Calculated properties

the orthorhombic CdCl<sub>4</sub>Na<sub>2</sub>(010) surface in No. 55 (d<sub>slab</sub> = 5.9 Å) was studied in GGA-PBEsol, where its valence band maximum below the vacuum level equals 6.99 eV.